Computed values

At the r2SCAN level, W diffusing by the vacancy mechanism in tetragonal Ru2Al3 (I4/mmm, no. 139) (substitutional on the Ru site, paired with V_Ru) (remark: not checked against measurements) shows a solute–vacancy binding energy (positive = attractive) of 0.22 eV.